DFT results

We ran r²SCAN+rVV10 on LiCd2InSe4 (Cm) and found that its m<sub>h</sub>* (∥ b) is 0.51 mₑ, its hole effective mass m<sub>h</sub>* at 4° from [001] is 1.5 mₑ and its hole effective mass at 4° from the a* axis is 2.2 mₑ.
We ran r²SCAN+rVV10 on Cs<sub>2</sub>Ag<sub>2</sub>TiSe<sub>4</sub> (C222, orthorhombic) and found that its Ti quadrupolar coupling magnitude is 7.77 MHz, its frequency of the uppermost Ti NQR line is 1.66 MHz, its selenium electric field gradient (V<sub>zz</sub>) is 9.16 ×10²¹ V/m² and its asymmetry parameter η of the Se EFG tensor is 0.72.
We ran r²SCAN+rVV10 on BaAg<sub>2</sub>GeTe<sub>3</sub>S (P1, triclinic) and found that its average volume of silver atoms by Bader partitioning is 22.6 Å³, its average volume of barium atoms by Bader partitioning is 28.9 Å³, its average volume of germanium atoms by Bader partitioning is 17.4 Å³, its average volume of tellurium atoms by Bader partitioning is 39.5 Å³ and its average volume of sulfur atoms by Bader partitioning is 28.3 Å³.
We ran r²SCAN+rVV10 on Sr<sub>2</sub>PdBr (P2<sub>1</sub>/m, monoclinic) and found that its ε″ (interband, 3 eV) is 4.5 and its ε″ (interband, 5 eV) is 2.5.
When KPrP<sub>4</sub>O<sub>12</sub> (P2<sub>1</sub>, monoclinic) is calculated with r²SCAN shifted to the HSE06 gap, the long-wavelength refractive index is 1.59, the optical dielectric constant is 2.53, the index of refraction at 589 nm is 1.60, the zero-frequency electronic birefringence Δn(0) is 0.009, the birefringence at a wavelength of 589 nm is 0.009 and the Abbe coefficient is 77.
When LiHoO<sub>2</sub> (P2<sub>1</sub>/c, monoclinic) is calculated with r²SCAN, the heat of formation is -3.2 eV per atom.
When EuBi<sub>3</sub>V<sub>4</sub>O<sub>16</sub> (P-4m2, tetragonal) is calculated with r²SCAN, the heat of formation is -2.3 eV per atom.
We ran r²SCAN+U on CoMnPa<sub>2</sub>O<sub>8</sub> (I-4, tetragonal) and found that its absolute value of the spin moment μ<sub>S</sub> at the Co site (SOC included) is 2.90 μB and its absolute value of the spin moment μ<sub>S</sub> at the Mn site (SOC included) is 3.26 μB.